Relaxed structures from a DFT study of a Ga vacancy near the interface of SiO2 on the polar faces of GaN

They can include metastable forms and reference structures, such as a clean host or a free molecule. Learned potentials proposed many of the starting structures, and made any amorphous part.

A periodic cell (Ga78H6N75O73Si33, charge +1, net moment 4 μB), relaxed in HSE06:
265
Lattice="11.4786 0 0 -0.4415 11.4701 0 0.483 -0.349 25.1699" pbc="T T T"
N 2.297 8.861 0.437
N 8.454 7.217 0.508
N 4.587 11.127 0.604
N 9.377 4.195 0.7
N 6.241 4.893 0.745
N 3.217 5.745 0.712
N 0.111 6.491 0.713
N 5.406 8.023 0.688
N 1.881 0.472 0.848
N 1.002 3.48 0.849
N 10.703 9.575 0.823
N 10.307 1.203 0.907
N 7.191 1.941 0.897
N 7.716 10.364 0.851
N 4.103 2.735 0.962
Ga 8.008 5.444 1.249
Ga 1.872 7.074 1.247
Ga 10.249 7.747 1.242
Ga 4.066 9.361 1.202
Ga 3.71 0.897 1.337
Ga 7.193 8.559 1.312
Ga 1.02 10.102 1.305
Ga 6.753 0.129 1.369
Ga 8.971 2.445 1.43
Ga 2.755 4.006 1.424
Ga 11.116 4.752 1.355
Ga 4.99 6.213 1.358
Ga 0.556 1.715 1.493
Ga 5.871 3.197 1.516
Ga 9.452 10.903 1.484
N 8.052 5.505 3.245
N 1.884 7.056 3.235
N 10.243 7.787 3.237
N 4.079 9.331 3.214
N 6.744 0.137 3.333
N 3.665 0.907 3.324
N 11.137 4.735 3.318
N 4.975 6.266 3.308
N 7.181 8.547 3.274
N 1.007 10.084 3.272
N 0.573 1.689 3.418
N 8.943 2.45 3.388
N 5.857 3.2 3.433
N 2.755 3.987 3.361
N 9.411 10.858 3.411
Ga 3.197 5.78 3.92
Ga 0.109 6.533 3.889
Ga 8.502 7.267 3.912
Ga 5.402 8.062 3.884
Ga 2.328 8.825 3.9
Ga 10.731 9.551 3.933
Ga 7.628 10.334 3.942
Ga 4.535 11.102 3.928
Ga 1.902 0.388 3.95
Ga 10.279 1.182 4.012
Ga 7.182 1.913 3.998
Ga 4.072 2.693 3.988
Ga 0.989 3.485 3.985
Ga 9.366 4.251 3.952
Ga 6.311 5.004 3.953
N 1.887 0.387 5.913
N 7.165 1.925 5.942
N 4.068 2.707 5.949
N 0.987 3.47 5.923
N 9.359 4.254 5.912
N 6.301 5.008 5.906
N 3.206 5.771 5.871
N 0.113 6.529 5.873
N 8.496 7.277 5.881
N 5.411 8.06 5.888
N 2.325 8.83 5.865
N 10.731 9.562 5.896
N 7.624 10.339 5.903
N 4.539 11.112 5.895
N 10.277 1.17 5.966
Ga 6.746 0.138 6.545
Ga 3.642 0.905 6.536
Ga 0.586 1.679 6.549
Ga 8.931 2.46 6.524
Ga 5.85 3.227 6.541
Ga 2.738 4.004 6.541
Ga 11.137 4.737 6.516
Ga 4.968 6.275 6.492
Ga 1.891 7.044 6.484
Ga 10.257 7.795 6.523
Ga 7.179 8.557 6.495
Ga 4.088 9.331 6.48
Ga 9.402 10.827 6.528
Ga 8.042 5.516 6.577
Ga 1 10.087 6.554
N 4.916 6.037 8.431
N 1.915 7.044 8.425
N 7.409 8.627 8.437
N 3.925 9.505 8.42
N 6.76 0.146 8.518
N 3.631 0.917 8.499
N 0.601 1.669 8.513
N 8.916 2.457 8.459
N 5.839 3.23 8.501
N 2.699 4.01 8.493
N 11.131 4.715 8.467
N 10.251 7.797 8.489
N 0.992 10.097 8.543
N 9.428 10.818 8.489
N 8.022 5.511 8.557
Ga 10.267 1.181 9.003
Ga 0.143 6.513 8.993
Ga 7.166 1.955 9.124
Ga 4.041 2.742 9.057
Ga 9.37 4.219 9.121
Ga 2.276 8.78 9.148
Ga 4.555 11.191 9.139
Ga 1.897 0.4 9.216
Ga 0.959 3.456 9.178
Ga 3.161 5.768 9.196
Ga 8.519 7.253 9.224
Ga 10.727 9.544 9.203
Ga 7.672 10.392 9.189
Ga 6.29 4.968 9.27
N 10.232 1.183 10.881
N 3.985 2.76 10.943
N 0.225 6.519 10.861
N 7.124 1.95 11.075
N 9.35 4.211 11.06
N 3.229 5.77 11.114
N 2.382 8.792 11.078
N 7.74 10.365 11.127
N 4.539 11.148 11.106
N 0.889 3.429 11.204
N 8.503 7.272 11.189
N 10.788 9.483 11.249
N 1.928 0.406 11.277
N 6.214 4.952 11.27
Ga 4.098 9.369 11.528
Ga 11.097 4.844 11.605
Ga 6.804 0.162 11.719
Ga 3.74 1.053 11.738
Ga 0.43 1.573 11.698
Ga 8.924 2.418 11.654
Ga 5.718 3.103 11.73
Ga 10.357 7.59 11.68
N 5.474 8.066 11.725
Ga 9.547 10.917 11.682
Ga 2.703 3.987 11.789
Ga 8.021 5.445 11.789
Ga 1.888 6.999 11.79
Ga 1.091 10.038 11.915
Ga 7.351 8.641 11.973
Ga 4.889 6.184 12.054
O 10.617 6.057 13.049
O 10.956 0.342 13.175
O 4.882 2.048 13.204
H 2.729 3.947 13.318
H 1.667 6.948 13.302
O 8.951 2.009 13.414
O 6.203 11.265 13.443
O 8.192 5.308 13.571
O 1.528 9.764 13.64
O 7.515 8.972 13.748
O 4.787 6.295 13.866
Si 9.833 0.959 14.253
Si 9.61 5.588 14.259
Si 7.099 10.383 14.443
Si 4.956 2.428 14.817
O 8.498 11.18 14.769
O 6.066 3.625 14.886
O 3.168 8.06 14.913
O 10.167 4.263 14.964
Si 2.397 9.482 14.956
O 3.564 10.617 14.98
Si 3.911 6.652 15.181
O 3.507 2.927 15.317
O 9.618 6.83 15.289
O 2.781 5.487 15.367
O 10.602 1.702 15.454
O 5.416 1.194 15.734
O 0.986 3.498 15.718
O 6.117 10.258 15.732
Si 10.898 3.217 15.953
Si 2.493 4.013 15.964
O 7.366 5.836 16.036
Si 4.742 11.079 15.999
Si 6.777 4.31 16.179
O 1.514 9.554 16.288
Si 8.514 6.934 16.456
O 4.765 6.777 16.585
O 7.905 3.297 16.719
O 8.183 8.507 16.684
O 10.492 9.849 16.861
O 5.621 4.436 17.308
O 10.344 3.347 17.48
O 2.656 4.081 17.543
Si 0.487 9.577 17.51
Si 9.021 9.634 17.51
O 4.239 10.811 17.505
O 8.114 10.958 17.699
Si 5.27 5.916 17.89
O 9.112 6.444 17.873
Si 8.818 3.193 18.064
O 0.534 8.155 18.3
O 0.901 10.784 18.523
O 6.606 6.41 18.705
O 8.574 1.806 18.83
Si 2.749 4.846 18.945
Si 4.884 -0.183 19.04
Si 8.014 0.304 19.006
O 4.071 5.789 18.955
O 9.383 9.185 19.026
O 8.359 4.346 19.112
Si 8.14 5.953 19.077
O 6.426 0.261 19.161
O 1.46 5.789 19.195
O 4.001 1.153 19.299
Si 0.997 7.286 19.592
O 2.883 3.643 19.987
O 4.029 10.037 20.01
Si 1.194 -0.155 20.054
O 2.278 8.025 20.237
O 1.648 1.38 20.283
Si 3.121 2.085 20.3
Si 9.437 10.097 20.37
O 8.155 11.071 20.35
O 8.61 6.615 20.462
O 10.698 11.093 20.484
O 11.239 7.128 20.649
Si 2.871 9.359 20.933
O 1.677 10.439 21.039
Si 9.779 7.36 21.297
O 9.489 8.944 21.484
O 3.947 2.187 21.681
O 5.359 0.052 22.337
O 3.241 8.927 22.462
Si 4.829 1.48 22.81
O 9.661 6.758 22.823
O 5.728 8.963 23.412
O 4.93 4.498 23.494
O 11.061 4.594 23.543
O 1.128 7.647 23.517
O 9.778 2.236 23.621
O 6.03 2.252 23.584
O 8.365 4.424 23.643
O 2.332 5.046 23.561
O 1.119 1.188 23.741
O 6.973 6.569 23.655
O 7.787 -0.243 23.825
O 4.272 6.923 23.809
O 8.313 8.639 23.837
Si 2.292 8.702 23.774
Ga 5.604 10.702 23.772
O 9.908 10.655 23.842
Ga 0.766 5.897 23.916
Si 8.527 7.054 23.935
O 1.648 10.2 23.876
O 3.701 1.025 23.955
Si 9.792 3.774 24.043
Ga 6.603 4.013 23.956
Ga 10.852 0.898 24.096
Si 3.78 5.392 24.082
Si 5.736 7.563 24.084
Si 2.311 0.278 24.258
Si 8.443 10.17 24.251
H 7.647 1.561 25.042
H 1.492 3.075 24.997
H 11.129 9.349 24.978
H 4.673 2.406 25.118

A periodic cell (Ga78H6N75O73Si33, net moment 3 μB), relaxed in HSE06:
265
Lattice="11.4786 0 0 -0.4415 11.4701 0 0.483 -0.349 25.1699" pbc="T T T"
N 2.299 8.862 0.443
N 8.453 7.22 0.51
N 4.586 11.126 0.614
N 9.375 4.196 0.699
N 6.241 4.894 0.746
N 3.217 5.746 0.719
N 0.113 6.493 0.72
N 5.405 8.024 0.694
N 1.001 3.481 0.848
N 10.707 9.578 0.827
N 1.884 0.471 0.856
N 10.305 1.204 0.907
N 7.19 1.937 0.902
N 7.712 10.365 0.855
N 4.102 2.73 0.968
Ga 4.066 9.361 1.224
Ga 8.007 5.446 1.257
Ga 1.874 7.077 1.266
Ga 10.249 7.75 1.25
Ga 7.19 8.559 1.327
Ga 1.025 10.099 1.324
Ga 6.748 0.127 1.392
Ga 3.713 0.893 1.362
Ga 8.969 2.446 1.436
Ga 2.755 4.005 1.429
Ga 11.115 4.752 1.361
Ga 4.991 6.216 1.371
Ga 0.556 1.716 1.498
Ga 5.87 3.197 1.52
Ga 9.451 10.903 1.488
N 8.052 5.505 3.245
N 1.887 7.063 3.248
N 10.241 7.787 3.237
N 4.081 9.329 3.223
N 6.736 0.133 3.349
N 3.671 0.898 3.34
N 11.136 4.735 3.318
N 4.976 6.27 3.314
N 7.177 8.546 3.281
N 1.015 10.077 3.285
N 0.572 1.69 3.416
N 8.941 2.45 3.387
N 5.857 3.202 3.431
N 2.754 3.986 3.36
N 9.411 10.858 3.409
Ga 3.199 5.779 3.93
Ga 0.108 6.535 3.897
Ga 8.499 7.267 3.922
Ga 5.397 8.066 3.921
Ga 2.345 8.828 3.946
Ga 10.731 9.55 3.94
Ga 1.9 0.388 3.96
Ga 10.278 1.181 4.019
Ga 7.179 1.914 4.004
Ga 4.073 2.692 3.997
Ga 0.989 3.485 3.992
Ga 9.365 4.252 3.959
Ga 6.31 5.005 3.963
Ga 7.628 10.331 3.954
Ga 4.532 11.082 3.977
N 1.88 0.391 5.909
N 7.163 1.929 5.938
N 4.067 2.708 5.945
N 0.985 3.471 5.923
N 9.358 4.254 5.911
N 6.301 5.007 5.908
N 3.208 5.768 5.87
N 0.109 6.529 5.869
N 8.495 7.276 5.883
N 5.407 8.062 5.906
N 2.352 8.836 5.91
N 10.729 9.56 5.891
N 7.625 10.336 5.903
N 4.533 11.084 5.942
N 10.273 1.171 5.964
Ga 6.749 0.139 6.549
Ga 3.637 0.904 6.541
Ga 8.928 2.46 6.531
Ga 5.847 3.228 6.549
Ga 11.135 4.739 6.523
Ga 4.97 6.279 6.509
Ga 1.89 7.041 6.487
Ga 10.255 7.796 6.53
Ga 7.173 8.554 6.511
Ga 9.4 10.825 6.536
Ga 0.582 1.68 6.557
Ga 2.737 4.005 6.55
Ga 8.04 5.516 6.585
Ga 0.999 10.089 6.558
Ga 4.111 9.309 6.678
N 4.915 6.037 8.435
N 1.898 7.038 8.411
N 7.407 8.624 8.441
N 6.763 0.161 8.5
N 3.612 0.947 8.483
N 0.59 1.674 8.512
N 8.912 2.46 8.459
N 5.834 3.236 8.501
N 2.692 4.019 8.494
N 11.125 4.715 8.467
N 10.244 7.797 8.49
N 0.959 10.11 8.522
N 9.415 10.822 8.488
N 8.02 5.508 8.559
N 4.055 9.379 8.632
Ga 10.26 1.18 9.007
Ga 0.14 6.516 8.996
Ga 7.159 1.955 9.126
Ga 4.031 2.748 9.059
Ga 9.367 4.217 9.128
Ga 2.275 8.804 9.083
Ga 4.531 11.183 9.067
Ga 1.893 0.395 9.202
Ga 0.957 3.457 9.18
Ga 3.157 5.784 9.193
Ga 8.512 7.252 9.23
Ga 10.72 9.549 9.203
Ga 7.654 10.393 9.18
Ga 6.286 4.971 9.277
N 10.231 1.178 10.883
N 3.982 2.747 10.945
N 0.221 6.507 10.861
N 2.358 8.774 11.021
Ga 4.171 9.277 11.02
N 4.552 11.148 11.043
N 7.127 1.946 11.072
N 9.351 4.204 11.065
N 3.228 5.758 11.109
N 7.742 10.363 11.116
N 0.889 3.419 11.203
N 8.513 7.263 11.193
N 10.795 9.481 11.245
N 1.927 0.392 11.259
N 6.217 4.941 11.273
Ga 11.1 4.837 11.605
N 5.504 8.029 11.568
Ga 6.779 0.144 11.689
Ga 3.75 1.008 11.687
Ga 0.436 1.559 11.693
Ga 8.92 2.408 11.656
Ga 5.715 3.091 11.729
Ga 10.365 7.593 11.67
Ga 9.549 10.907 11.677
Ga 2.705 3.979 11.786
Ga 8.022 5.439 11.791
Ga 1.9 7.014 11.768
Ga 7.338 8.636 11.943
Ga 1.136 10.011 11.897
Ga 4.892 6.195 12.031
O 10.63 6.042 13.058
O 10.959 0.343 13.176
O 4.891 2.061 13.205
H 2.714 3.947 13.317
H 1.675 6.953 13.281
O 6.683 -0.125 13.438
O 8.975 2.033 13.425
O 8.196 5.305 13.576
O 7.484 8.993 13.718
O 1.48 9.755 13.65
O 4.783 6.306 13.848
Si 9.84 0.96 14.251
Si 9.615 5.585 14.258
Si 7.095 10.409 14.416
Si 4.96 2.431 14.809
O 8.507 11.178 14.773
O 6.069 3.63 14.897
O 3.163 8.065 14.93
Si 2.387 9.483 14.938
O 10.161 4.271 14.994
O 3.54 10.631 14.985
Si 3.911 6.658 15.162
O 3.512 2.932 15.323
O 9.617 6.834 15.286
O 2.781 5.492 15.362
O 10.605 1.698 15.463
O 5.408 1.201 15.74
O 0.987 3.499 15.723
O 6.11 10.268 15.706
Si 10.9 3.213 15.958
Si 2.495 4.019 15.955
O 7.368 5.836 16.046
Si 4.733 11.082 15.982
Si 6.78 4.309 16.185
O 1.514 9.551 16.287
Si 8.516 6.937 16.452
O 4.77 6.769 16.573
O 7.91 3.297 16.726
O 8.181 8.509 16.684
O 10.49 9.856 16.868
O 5.631 4.434 17.323
O 10.351 3.337 17.493
O 2.655 4.092 17.537
Si 0.489 9.577 17.503
Si 9.016 9.639 17.507
O 4.253 10.806 17.5
O 8.109 10.962 17.703
Si 5.272 5.92 17.881
O 9.115 6.45 17.873
Si 8.822 3.195 18.068
O 0.529 8.156 18.303
O 0.907 10.781 18.523
O 6.606 6.417 18.705
O 8.57 1.811 18.841
Si 2.754 4.851 18.938
Si 4.885 -0.186 19.032
Si 8.012 0.308 19.011
O 4.074 5.797 18.951
O 9.374 9.187 19.025
O 8.364 4.353 19.115
Si 8.14 5.959 19.073
O 6.426 0.262 19.174
O 1.464 5.791 19.202
O 4 1.15 19.29
Si 0.995 7.288 19.592
O 2.892 3.643 19.979
O 4.027 10.038 20.009
Si 1.197 -0.154 20.05
O 2.273 8.031 20.239
O 1.65 1.383 20.276
Si 3.125 2.085 20.292
Si 9.438 10.099 20.367
O 8.158 11.075 20.354
O 8.608 6.62 20.46
O 10.7 11.095 20.479
O 11.237 7.126 20.65
Si 2.87 9.362 20.937
O 1.678 10.446 21.042
Si 9.777 7.362 21.298
O 9.495 8.947 21.482
O 3.952 2.181 21.673
O 5.353 0.045 22.35
O 3.241 8.925 22.463
Si 4.827 1.479 22.811
O 9.654 6.762 22.824
O 5.726 8.966 23.42
O 4.929 4.501 23.499
O 11.058 4.605 23.545
O 1.131 7.65 23.522
O 9.789 2.242 23.614
O 6.03 2.254 23.578
O 8.362 4.419 23.639
O 2.333 5.048 23.566
O 1.121 1.183 23.746
O 6.972 6.574 23.66
O 7.784 -0.24 23.826
O 4.271 6.925 23.814
O 8.312 8.646 23.835
Si 2.298 8.702 23.783
Ga 5.599 10.704 23.791
O 9.903 10.659 23.844
Ga 0.77 5.901 23.929
Si 8.525 7.062 23.94
O 1.658 10.202 23.879
O 3.697 1.037 23.957
Si 9.792 3.778 24.045
Ga 6.602 4.013 23.963
Ga 10.853 0.9 24.103
Si 3.78 5.395 24.092
Si 5.734 7.566 24.095
Si 2.315 0.279 24.267
Si 8.439 10.175 24.257
H 7.644 1.549 25.048
H 1.492 3.075 24.997
H 11.138 9.351 24.983
H 4.664 2.392 25.124

A periodic cell (Ga78H6N75O73Si33, charge -1, net moment 2 μB), relaxed in HSE06:
265
Lattice="11.4786 0 0 -0.4415 11.4701 0 0.483 -0.349 25.1699" pbc="T T T"
N 2.294 8.89 0.43
N 8.456 7.249 0.505
N 4.592 11.155 0.594
N 9.378 4.225 0.693
N 6.244 4.922 0.732
N 3.218 5.774 0.707
N 0.11 6.518 0.713
N 5.41 8.055 0.68
N 1.886 0.502 0.846
N 1.005 3.512 0.846
N 10.708 9.607 0.818
N 7.721 10.392 0.835
N 10.311 1.232 0.9
N 7.196 1.97 0.883
N 4.107 2.765 0.952
Ga 4.068 9.391 1.209
Ga 3.718 0.927 1.344
Ga 8.01 5.474 1.255
Ga 1.873 7.103 1.255
Ga 10.253 7.78 1.251
Ga 7.196 8.589 1.32
Ga 1.024 10.132 1.32
Ga 6.757 0.158 1.371
Ga 8.973 2.475 1.433
Ga 2.76 4.036 1.43
Ga 11.117 4.781 1.365
Ga 4.994 6.244 1.36
Ga 0.561 1.748 1.496
Ga 5.877 3.228 1.512
Ga 9.454 10.932 1.485
N 8.059 5.541 3.239
N 1.89 7.094 3.227
N 10.248 7.825 3.233
N 4.085 9.366 3.197
N 6.751 0.173 3.322
N 3.677 0.941 3.314
N 11.142 4.772 3.318
N 4.983 6.302 3.296
N 7.188 8.583 3.266
N 1.016 10.118 3.272
N 0.581 1.728 3.411
N 8.95 2.487 3.378
N 5.869 3.238 3.419
N 2.763 4.024 3.357
N 9.418 10.896 3.403
Ga 3.206 5.822 3.928
Ga 0.116 6.574 3.9
Ga 8.507 7.305 3.924
Ga 5.405 8.101 3.902
Ga 2.345 8.86 3.921
Ga 10.737 9.588 3.946
Ga 7.633 10.371 3.949
Ga 4.543 11.128 3.946
Ga 1.913 0.427 3.956
Ga 10.287 1.22 4.016
Ga 7.189 1.949 4.004
Ga 4.087 2.729 3.993
Ga 0.998 3.523 3.996
Ga 9.371 4.288 3.964
Ga 6.316 5.043 3.962
N 1.901 0.435 5.899
N 7.18 1.972 5.934
N 4.089 2.752 5.934
N 0.999 3.516 5.925
N 9.368 4.294 5.912
N 6.311 5.053 5.901
N 3.218 5.822 5.863
N 0.119 6.577 5.865
N 8.506 7.32 5.88
N 5.417 8.105 5.866
N 2.344 8.865 5.86
N 10.737 9.606 5.894
N 7.631 10.382 5.89
N 4.552 11.146 5.887
N 10.287 1.217 5.954
Ga 3.666 0.944 6.541
Ga 8.942 2.499 6.543
Ga 2.765 4.054 6.538
Ga 11.146 4.793 6.524
Ga 4.982 6.334 6.51
Ga 1.898 7.09 6.507
Ga 10.263 7.838 6.543
Ga 7.171 8.6 6.501
Ga 1.026 10.126 6.548
Ga 9.402 10.877 6.533
Ga 6.751 0.181 6.556
Ga 0.596 1.718 6.556
Ga 5.868 3.273 6.558
Ga 8.049 5.559 6.592
Ga 4.103 9.37 6.602
N 4.941 6.086 8.43
N 1.901 7.089 8.437
N 7.413 8.671 8.42
N 6.768 0.202 8.501
N 3.658 0.99 8.478
N 0.611 1.718 8.514
N 8.934 2.498 8.47
N 5.871 3.285 8.505
N 2.743 4.077 8.467
N 11.141 4.784 8.461
N 10.252 7.85 8.507
N 4.048 9.438 8.476
N 1.002 10.149 8.501
N 9.415 10.889 8.476
N 8.039 5.55 8.56
Ga 10.275 1.226 9.038
Ga 0.152 6.571 9.048
Ga 7.174 1.988 9.149
Ga 4.068 2.792 9.054
Ga 1.002 3.535 9.115
Ga 9.389 4.259 9.14
Ga 2.368 8.86 9.102
Ga 10.746 9.641 9.144
Ga 4.542 11.147 9.085
Ga 1.945 0.428 9.163
Ga 3.19 5.846 9.206
Ga 8.489 7.301 9.228
Ga 7.654 10.429 9.189
Ga 6.302 5.027 9.304
N 10.29 1.225 10.94
N 4.028 2.807 10.936
N 0.17 6.571 10.953
N 2.385 8.839 11.039
N 7.16 1.979 11.099
N 0.967 3.513 11.085
N 9.386 4.225 11.059
N 3.243 5.823 11.113
N 10.822 9.608 11.141
N 7.741 10.399 11.108
N 4.553 11.17 11.054
N 8.52 7.321 11.204
N 1.972 0.448 11.251
N 6.256 4.995 11.295
Ga 4.209 9.296 11.336
Ga 10.332 7.805 11.449
Ga 0.552 1.696 11.46
N 5.51 8.069 11.575
Ga 6.787 0.168 11.7
Ga 3.801 1.071 11.692
Ga 8.954 2.445 11.717
Ga 5.753 3.153 11.734
Ga 11.136 4.83 11.655
Ga 9.517 10.935 11.721
Ga 2.755 4.055 11.769
Ga 8.075 5.479 11.801
Ga 1.911 7.071 11.8
Ga 1.136 10.069 11.878
Ga 4.935 6.333 12.042
Ga 7.239 8.668 11.968
O 4.883 2.06 13.191
O 10.711 0.002 13.32
H 2.673 3.926 13.291
H 1.714 6.984 13.308
O 6.616 -0.16 13.438
O 11.031 5.415 13.361
O 9.01 2.002 13.468
O 8.377 5.252 13.549
O 1.43 9.685 13.624
O 7.591 9.077 13.723
O 4.723 6.18 13.875
Si 9.758 0.857 14.332
Si 9.77 5.353 14.339
Si 7.027 10.405 14.455
Si 4.932 2.396 14.803
O 6.099 3.534 14.921
Si 2.326 9.417 14.92
O 8.72 -0.182 15.019
O 3.16 8.03 14.953
O 3.43 10.611 14.973
Si 3.879 6.595 15.175
O 3.479 2.926 15.281
O 9.933 4.107 15.338
O 9.718 6.695 15.281
O 2.707 5.472 15.423
O 10.652 1.561 15.488
O 5.326 1.144 15.732
O 5.974 10.165 15.684
O 0.926 3.453 15.807
Si 2.448 3.975 15.964
O 7.423 5.705 16.045
Si 4.636 11.028 15.967
Si 10.865 3.047 16.088
Si 6.808 4.195 16.221
O 1.44 9.467 16.263
Si 8.589 6.8 16.422
O 4.757 6.697 16.586
O 8.207 8.37 16.657
O 7.862 3.143 16.838
O 10.436 9.822 16.897
O 5.629 4.36 17.324
O 2.692 3.987 17.542
Si 0.444 9.538 17.497
Si 8.962 9.533 17.506
O 4.155 10.765 17.491
O 10.345 3.062 17.646
O 8.011 10.821 17.752
Si 5.274 5.842 17.88
O 9.141 6.331 17.877
Si 8.792 3.041 18.164
O 0.498 8.138 18.335
O 0.891 10.757 18.493
O 6.618 6.323 18.706
Si 2.745 4.786 18.92
Si 4.797 -0.232 19.019
O 8.487 1.678 18.959
O 4.08 5.709 18.963
O 9.323 9.068 19.024
Si 7.929 0.172 19.059
O 1.456 5.743 19.123
Si 8.152 5.862 19.073
O 6.343 0.157 19.2
O 8.373 4.255 19.17
O 3.944 1.126 19.276
Si 0.982 7.219 19.576
Si 1.133 -0.215 20.027
O 2.8 3.597 19.994
O 3.92 10.01 20.005
O 1.62 1.3 20.319
Si 3.076 2.044 20.295
O 2.265 7.928 20.256
Si 9.397 10.005 20.346
O 8.068 10.911 20.393
O 10.614 11.065 20.391
O 8.612 6.546 20.46
O 11.244 7.012 20.65
Si 2.794 9.297 20.931
O 1.543 10.315 21.022
Si 9.787 7.286 21.288
O 9.549 8.877 21.474
O 3.936 2.168 21.655
O 5.349 0.053 22.339
O 3.208 8.917 22.46
Si 4.827 1.489 22.795
O 9.655 6.734 22.833
O 5.731 8.983 23.399
O 6.033 2.271 23.548
O 4.92 4.509 23.495
O 11.069 4.606 23.54
O 1.095 7.683 23.534
O 9.787 2.257 23.613
O 8.361 4.423 23.629
O 2.331 5.09 23.553
O 1.125 1.217 23.737
O 6.98 6.596 23.654
O 7.791 -0.223 23.806
O 4.285 6.941 23.802
Si 2.272 8.727 23.786
O 8.332 8.667 23.811
Ga 5.607 10.721 23.778
O 9.913 10.684 23.824
Ga 0.758 5.924 23.925
Si 8.532 7.083 23.937
O 1.653 10.236 23.867
O 3.702 1.059 23.95
Si 9.792 3.794 24.041
Ga 6.6 4.03 23.951
Ga 10.86 0.923 24.099
Si 3.78 5.418 24.084
Si 5.742 7.588 24.084
Si 8.45 10.197 24.239
Si 2.316 0.31 24.262
H 7.657 1.588 25.029
H 1.493 3.109 24.994
H 11.137 9.377 24.974
H 4.666 2.435 25.108
